With DFT-LDA, we obtain for cubic Na3SbSe4 (under an applied pressure of 6 GPa) a calculated band gap E_g of 0.5 eV.
Calculations on MnFeGa (Pnma, no. 62) with GGA-PBEsol yield a calculated band gap E_g of 0.0 eV.